First-principles data

According to r2SCAN+D4, CaZnSi2N4 [I-4] has a static k value of 11.8.